Computed values

With GGA-PBEsol, we obtain for Cd substituting for Mg in MgSc3Ir2 [P4/mmm] (1 in 4) a substitution energy of -0.53 eV.
With r2SCAN+rVV10, we obtain for the Cu(Ni) defect (9-fold site) in Mg₃TiNi₄ [P4/mmm] (sublattice concentration 1/16) a substitution energy of 0.48 eV.
Calculations on the Bi(Sn) defect in Ag₂SnTiS₄ [Pmn2₁] (sublattice concentration 1/4) with HSE (remark: doubtful: it includes the strain energy of another functional's geometry) yield a substitution energy of 1.08 eV.
Calculations on the Ba(K) defect (site 2 of 2) in K₂InBiCl₆ [R3] (sublattice concentration 1/8) with GGA-PBEsol (remark: doubtful) yield a substitution energy of -0.52 eV.
With HSE, we obtain for the Li(Si) defect in Ta₂Si [I4/mcm] (sublattice concentration 1/8) (remark: doubtful: it includes the strain energy of another functional's geometry) a substitution energy of 2.79 eV.
With r2SCAN-L, we obtain for the Cd(Ag) defect in YAgIn₅ [P4/mmm] (sublattice concentration 1/4) (remark: doubtful: it includes the strain energy of another functional's geometry) a substitution energy of 0.44 eV.
Calculations on the Sn(As) defect in Bi₄As₂Se₃ [P-3m1] (sublattice concentration 1/8) with PET-MAD-S 1.6 (machine-learned potential) (remark: doubtful: it includes the strain energy of another functional's geometry) yield a substitution energy of 1.10 eV.
Calculations on the Al(Ga) defect (next to 4 Cu, 9 Ga and 1 Sc) in ScCu₅Ga₇ [Cm] (sublattice concentration 1/14) with HSE yield a substitution energy of -0.05 eV.
Calculations on the I(S) defect (next to 3 Ge) in SnGe₆S₃Te₄ [Cm] (sublattice concentration 1/6) with HSE (remark: doubtful: it includes the strain energy of another functional's geometry) yield a substitution energy of 0.87 eV.
With MS1, we obtain for the Bi(Zn) defect (site 4 of 5) in 15R-ZnS [R3m] (sublattice concentration 1/15) (remark: doubtful: it includes the strain energy of another functional's geometry) a substitution energy of 3.29 eV.
With r2SCAN+SOC, we obtain for Sb substituting for Te in Cd3HgSe2Te2 [Amm2] (1 in 8) (remark: doubtful: it includes the strain energy of another functional's geometry) a substitution energy of 1.51 eV.
Calculations on the Ru(Pb) defect in PbO₂ [Pnma] (sublattice concentration 1/8) with r²SCAN yield a substitution energy of -0.42 eV.
Calculations on the Sn(Sc) defect in SrSc₂O₄ [Fd-3m] (sublattice concentration 1/8) with PET-OMat-S (machine-learned potential) yield a substitution energy of 5.87 eV.
Calculations on Ag substituting for Mg in MgAlB4 [P6/mmm] (1 in 4) with PET-MAD-S 1.6 (machine-learned potential) yield a substitution energy of 2.29 eV.
Calculations on the N(Te) defect in Zr₅Te₄ [I4/m] (sublattice concentration 1/12) with vdW-DF-C09 (remark: doubtful: it includes the strain energy of another functional's geometry) yield a substitution energy of 0.06 eV.
With DFT-LDA, we obtain for the Ga(Zn) defect (site 3 of 3) in ordered Mg₀.₂₅Zn₀.₇₅O [Cc] (sublattice concentration 1/12) (remark: doubtful: it includes the strain energy of another functional's geometry) a substitution energy of -0.12 eV.
Calculations on the As(Pd) defect in L12 TiPd₃ [Pm-3m] (sublattice concentration 1/24) with HSE yield a substitution energy of 2.22 eV.
Calculations on the Ir(Pt) defect (site 5 of 6) in Pt₆Pd₄Si₅ [C2] (sublattice concentration 1/12) with r²SCAN yield a substitution energy of -0.07 eV.
With GGA-PBEsol, we obtain for Cl substituting for O (next to 2 Ru) in Ba3ZrRu2O9 [P63/mmc] (1 in 18) a substitution energy of 2.03 eV.
With MACE-MPA-0 (machine-learned potential), we obtain for Bi substituting for Te (site 5 of 6) in HfMo3Se2Te6 [P3m1] (1 in 24) (remark: doubtful: it includes the strain energy of another functional's geometry) a substitution energy of 1.15 eV.
With rVV10, we obtain for the Sn(Hf) defect (site 2 of 2) in ordered Hf₀.₈Zr₀.₂S₂ [P-3m1] (sublattice concentration 1/12) a substitution energy of 4.11 eV.
Calculations on the Cd(Ag) defect in RbAgHgSe₂ [C2/m] (sublattice concentration 1/6) with r2SCAN+rVV10 yield a substitution energy of -0.25 eV.
With LAK, we obtain for the Li(Bi) defect in rhombohedral perovskite BiAlO₃ (sublattice concentration 1/8) (remark: doubtful: it includes the strain energy of another functional's geometry) a substitution energy of 1.84 eV.
With SevenNet-l3i5 (machine-learned potential), we obtain for the B(N) defect in Ti₃InN [R-3m] (sublattice concentration 1/7) a substitution energy of 2.83 eV.
With optB88-vdW, we obtain for Ge substituting for Al in B2 PdAl [Pm-3m] (1 in 16) (remark: doubtful: it includes the strain energy of another functional's geometry) a substitution energy of 1.60 eV.
With PET-OMAD-S (machine-learned potential), we obtain for La substituting for Sc (14-fold site) in Sc3VRu4 [P4/mmm] (1 in 12) a substitution energy of 1.98 eV.
With HSE, we obtain for the Na(Ti) defect (7-fold site) in Ti₃B₄ [C2/m] (sublattice concentration 1/15) a substitution energy of 5.53 eV.
With BLYP, we obtain for the In(Al) defect in Mg₂RhAl₄Ge₂ [C2/m] (sublattice concentration 1/16) (remark: doubtful: it includes the strain energy of another functional's geometry) a substitution energy of 1.16 eV.
With PET-MAD-S 1.6 (machine-learned potential), we obtain for the Pd(Pt) defect (next to 3 Ge, 5 Pt and 2 Si) in ordered Pt₃Ge₁.₅Si₀.₅ [C2/m] (sublattice concentration 1/18) a substitution energy of -0.07 eV.
Calculations on Pb substituting for In in Ba4ZnIn2 [I4/mmm] (1 in 8) with r2SCAN+SOC (remark: doubtful: it includes the strain energy of another functional's geometry) yield a substitution energy of -0.70 eV.
Calculations on the Pb(Au) defect in BaAgAuS₂ [C2/m] (sublattice concentration 1/6) with PET-OMat-S (machine-learned potential) yield a substitution energy of -0.81 eV.
Calculations on the Sn(Bi) defect in Ba₂SrNBi [P2/m] (sublattice concentration 1/6) with HSE (remark: doubtful: it includes the strain energy of another functional's geometry) yield a substitution energy of 1.63 eV.